Simulation summary

Crystal	Symmetry	Theory	Volume [Å³/atom]
orthorhombic Bi4Ba3KO12	Pmm2	r2SCAN	16